Simulation summary

| formula | space group | functional | refractive index n at 4° from [100] (λ = 589 nm) | refractive index n along [010] at λ = 589 nm | n (λ = 589 nm, E nearly ⊥ ab) |
|---|---|---|---|---|---|
| LiInTeS | Cc | r2SCAN+rVV10 shifted to the HSE06 gap | 2.62 | 2.64 | 2.68 |